Calculated properties

Compound  Symmetry  Theory  Bulk modulus [GPa]
rhombohedral Hf2AlNaO6  R3  MACE-MPA-0+D3(BJ) (machine-learned potential)  156